## fluorinated rutile GeO2(110), with 5.6 terminal F and 5.6 bridging F per nm², recoil ejection of GeF from the surface, kick along the outward normal to the group GeF as a whole with ligands that it shared with its neighbours, which has 4 Ge-O, 1 Ge-F and 1 F-Ge bonds to the surface and whose Ge lies 1.96 Å below the highest atom, 1.07 nm² cell at 0 K, one trajectory after a recoil of 18.0 eV, the departing fragment being the kicked atoms with any ligands that hung on them, less any that have broken away
r²SCAN molecular dynamics results
highest inward force on the departing fragment: 8.77 eV/Å
rise of the departing fragment at the greatest force: 0.61 Å

## reconstructed amorphous InGaZnO4 with OH, then OH replaced by F at 3.4 per nm², recoil ejection of InF from the surface, kick along the outward normal to the group InF as a whole, which has 4 In-O and 1 In-F bonds to the surface and whose In lies 1.99 Å below the highest atom, 1.16 nm² cell at 0 K, one trajectory after a recoil of 8.959 eV, the departing fragment being the kicked atoms with any ligands that hung on them, less any that have broken away
r²SCAN molecular dynamics results
remark: may be off, as the trajectory didn't conserve energy well; a learned potential made the glass
highest inward force on the departing fragment: 3.52 eV/Å
rise of the departing fragment at the greatest force: 0.62 Å

## rearranged form of bare monoclinic HfO2(001), then modified (added HCl: 0.9 per nm²), recoil ejection of Hf from the surface, kick along the outward normal to the Hf atom, which has 5 Hf-O and 1 Hf-Cl bonds to the surface and lies 1.97 Å below the highest atom, 1.06 nm² cell at 0 K, one trajectory after a recoil of 17.58 eV, the departing fragment being the kicked atoms with any ligands that hung on them, less any that have broken away
r²SCAN molecular dynamics results
remark: may be off, as the trajectory didn't conserve energy well
highest inward force on the departing fragment: 7.22 eV/Å
rise of the departing fragment at the greatest force: 2.71 Å